When a (100)-oriented TaW5 surface (space group P2/m, #10) (10.9 Å slab) is calculated with EAM (force field), the surface energy is 3.18 J/m2.

When a (11-20)-oriented GaBAsSb surface (space group R3m, #160) (3.8 Å slab) is calculated with PET-MAD-S 1.6 (machine-learned potential), the surface energy is 0.67 J/m2.

When the (010) surface of TaNbO5 (space group P21/m) (9.6 Å film) is calculated with DFT (LDA) (remark: doubtful: it includes the strain energy of another functional's geometry), the surface energy is 1.10 J/m2.

We ran vdW-DF-cx on a (11-20)-oriented delafossite copper indium oxide surface (space group R-3m, #166) (8.4 Å slab) (remark: doubtful: it includes the strain energy of another functional's geometry) and found that its surface energy is 1.20 J/m2.

When a (11-20)-oriented hexagonal close-packed titanium surface (4.4 Å slab) is calculated with PET-OMat-S (machine-learned potential), the surface energy is 1.75 J/m2. Measurements on Ti (P63/mmc) find a mean surface energy of 1.7 J/m².

When the (110) surface of γ-TiAl (space group P4/mmm) (7.9 Å film) is calculated with MACE-MPA-0 (machine-learned potential), the surface energy is 1.62 J/m2.

When the (110) surface of Ni2CuAl (space group Pmm2) (8.3 Å film) is calculated with DFT-r2SCAN (remark: doubtful: it includes the strain energy of another functional's geometry), the surface energy is 1.60 J/m2.

When the (11-20) surface of In2GaAs2Sb (space group P3m1) (6.6 Å film) is calculated with MACE-MPA-0 (machine-learned potential), the surface energy is 0.39 J/m2.

When a (10-10)-oriented PbCdTe2 surface (space group R-3m, #166) (5.2 Å slab) is calculated with DFT-r2SCAN (remark: doubtful: it includes the strain energy of another functional's geometry), the surface energy is 0.28 J/m2.

When a (11-20)-oriented Cd3Hg2S3Se2 surface (space group R3m, #160) (8.6 Å slab) is calculated with Stillinger-Weber (force field), the surface energy is 0.75 J/m2.

When a (100)-oriented BiCuSeO surface (space group P4/nmm, #129) (7.8 Å slab) is calculated with TPSS (remark: doubtful: it includes the strain energy of another functional's geometry), the surface energy is 0.46 J/m2.

When a (100)-oriented Cs3BrI2 surface (space group Cmmm, #65) (15.7 Å slab) is calculated with DFT-PBE (remark: doubtful: it includes the strain energy of another functional's geometry), the surface energy is 0.09 J/m2.

When a (0001)-oriented Mo3TlTe3 surface (space group P63/m, #176) (9.2 Å slab) is calculated with DFT-PBEsol (remark: doubtful: it includes the strain energy of another functional's geometry), the surface energy is 0.87 J/m2.

When the (11-20) surface of CdSiP2 (space group R3m) (7.8 Å film) is calculated with PBE+D3(BJ) (remark: doubtful: it includes the strain energy of another functional's geometry), the surface energy is 0.49 J/m2.

When a (11-20)-oriented VNbC2 surface (space group P-6m2, #187) (7.6 Å slab) is calculated with DFT-r2SCAN (remark: doubtful: it includes the strain energy of another functional's geometry), the surface energy is 3.04 J/m2.

When a (11-20)-oriented Al2CS surface (space group R3m, #160) (3.5 Å slab) is calculated with DFT-PBE, the surface energy is 0.67 J/m2.

When a (100)-oriented Ga2AlPAs2 surface (space group I-4m2, #119) (5.9 Å slab) is calculated with DFT-PBEsol, the surface energy is 0.83 J/m2.

We ran DFT-PBE on a (110)-oriented W4Mo surface (space group C2/m, #12) (4.2 Å slab) and found that its surface energy is 3.30 J/m2.

When a (110)-oriented MgIn surface (space group P4/mmm, #123) (18.3 Å slab) is calculated with WC (remark: doubtful: it includes the strain energy of another functional's geometry), the surface energy is 0.66 J/m2.

When the (11-20) surface of NiAs-type PtBi (space group P63/mmc) (8.7 Å film) is calculated with DFT-PBE (remark: doubtful: it includes the strain energy of another functional's geometry), the surface energy is 0.77 J/m2.

When a (001)-oriented KNa2SbS4 surface (space group I-42m, #121) (3.9 Å slab) is calculated with PET-OMat-S (machine-learned potential), the surface energy is 0.15 J/m2.

We ran RPBE on a (001)-oriented fcc strontium surface (12.0 Å slab) (remark: doubtful: it includes the strain energy of another functional's geometry) and found that its surface energy is 0.31 J/m2.

We ran DFT-PBEsol on a (100)-oriented Mg2SnSiN4 surface (space group I-4, #82) (4.7 Å slab) (remark: doubtful: it includes the strain energy of another functional's geometry) and found that its surface energy is 1.62 J/m2.

When a (100)-oriented Pb2Si3C5 surface (space group C2, #5) (15.0 Å slab) is calculated with DFT-PBE, the surface energy is 1.30 J/m2.

When the (10-10) surface of TaN (space group P-62m) (7.5 Å film) is calculated with DFT-PBEsol, the surface energy is 3.00 J/m2.

When a (11-20)-oriented YAuGe surface (space group P63mc, #186) (9.0 Å slab) is calculated with SCAN (remark: doubtful: it includes the strain energy of another functional's geometry), the surface energy is 1.53 J/m2.

When a (001)-oriented β-ruthenium tetraphosphide surface (11.7 Å slab) is calculated with DFT-PBEsol (remark: doubtful: it includes the strain energy of another functional's geometry), the surface energy is 1.67 J/m2.

We ran MACE-MPA-0 (machine-learned potential) on the (100) surface of alpha-PbO2-type GeO2 (space group Pbcn) (8.6 Å film) and found that its surface energy is 1.45 J/m2.

When a (110)-oriented WMo6 surface (space group C2/m, #12) (8.6 Å slab) is calculated with PET-OMAD-S (machine-learned potential), the surface energy is 3.23 J/m2.

We ran SevenNet-0 (machine-learned potential) on a (110)-oriented CsKSe surface (space group F-43m, #216) (5.7 Å slab) and found that its surface energy is 0.12 J/m2.

When the (100) surface of tetragonal SrTiO3 (space group I4/mcm) (11.0 Å film) is calculated with DFT (LDA) (remark: doubtful: it includes the strain energy of another functional's geometry), the surface energy is 1.27 J/m2.

We ran DFT (LDA) on the (001) surface of zirconium dodecaboride (ZrB12) (space group Fm-3m, #225) (3.7 Å slab) and found that its surface energy is 4.11 J/m2.